a-InZnO (In:Zn = 5:1), O atom (bonded to 3 In and 1 Zn at 2.11 to 2.39 Å), non-defective cell, melt-quench realization 5
functional: r2SCAN with semicore states
remark: such values missed their lab check; a learned potential made the glass
electric quadrupole coupling constant C_Q of the O-17 nucleus: -2.85 MHz

Ge4SeS3 in P-1, Sb on Ge's site, an ordered alloy, on the 2i site with 3 S neighbours at a mean 2.44 Å
functional: r2SCAN+rVV10 with HSE06 band edges
remark: this method missed its lab check
(+1/-1) transition level above the valence band: 1.18 eV
(+1/-1) transition level below the conduction band: 0.44 eV

gaseous butanethiol (BuSH), C atom (bonded to 2 H, C and S), molecule in vacuo
functional: CCSD(T) with a fixed core hole on r2SCAN+rVV10 geometries
ΔEB(C 1s) relative to C bound to 4 H in CH4(g): 0.37 eV

alpha-quartz SiO2, nitrogen–sodium defect pair (N_{O}–Na_{i}), charge -1, spin 1/2, about C1 symmetry, nucleus: O with 2 Si at 1.60 to 1.66 Å, 1.66 Å from the atom with the most spin
functional: r2SCAN on HSE06 geometries
remark: this charge is never the stable one; in a test radical the isotropic part was over 25% off the all-electron value
Fermi contact hyperfine coupling a_iso of ¹⁷O: -32.8 MHz
uniaxial hyperfine constant b of the oxygen-17 nucleus (A∥ = a + 2b): -4.16 MHz